Calculated properties

free-standing (010) nanosheet of β-Ga2O3 (C2/m) containing 10 layers of cations, 12.2 × 3.0 × 5.8 Å cell setting, surface peroxide formed by adding 3 O per face per 69 Å² cell / r2SCAN+rVV10 (remark: not checked against measurements) / layer-averaged bond length for cation layer 1 (layer 1 outermost, both faces averaged) 1.882 Å / layer-averaged bond length for cation layer 2 (layer 1 outermost, both faces averaged) 1.925 Å / layer-averaged bond length for cation layer 3 (layer 1 outermost, both faces averaged) 1.922 Å / layer-averaged bond length for cation layer 4 (layer 1 outermost, both faces averaged) 1.928 Å / layer-averaged bond length for cation layer 5 (layer 1 outermost, both faces averaged) 1.929 Å
freestanding (110)-oriented film of rocksalt GaN (Fm-3m, 9 cation layers thick), without adsorbed species / r2SCAN+rVV10 (remark: not checked against measurements; it may have no barrier to the lower form; only metastable) / layer-averaged bond length for cation layer 1 (layer 1 outermost, both faces averaged) 2.057 Å / layer-averaged bond length for cation layer 2 (layer 1 outermost, both faces averaged) 2.070 Å / layer-averaged bond length for cation layer 3 (layer 1 outermost, both faces averaged) 2.114 Å / layer-averaged bond length for cation layer 4 (layer 1 outermost, both faces averaged) 2.102 Å / layer-averaged bond length for cation layer 5 (layer 1 outermost, both faces averaged) 2.112 Å